DFT results

Within HSE06+D3, an atomically thin sheet of LaFI<sub>2</sub> is found to have a theoretical smallest direct gap of 3.837 eV.